Calculated properties

Task: estimate the GFN1-xTB (tight binding) result for Ga6N5P (space group Cm, #8).
Answer: bulk modulus B0 86 GPa